Q: What does RPBE give for diffusion of Cl along the (10-11)[1-210] symmetric tilt GB in hcp Ru (remark: the same calculation in r2SCAN missed its lab check)?
A: The diffusion barrier of the Cl_RuV_Ru pair along [1-210] is 2.38 eV, the diffusion barrier of the Cl_RuV_Ru pair along [10-1-2] is 2.84 eV, the barrier to chlorine migration by an interstitial or interstitialcy mechanism along [1-210] is 0.80 eV and the barrier to chlorine migration by an interstitial or interstitialcy mechanism along [10-1-2] is 2.54 eV.